Calculated properties

r2SCAN predicts that In2V2O7 (Fd-3m) has a ρ of 6.19 g/cc, an E_hull (compound itself excluded from the hull) of 87 meV per atom, an E_coh per atom of 5.29 eV/atom and a DOS at the Fermi level of 0.03 per eV per atom.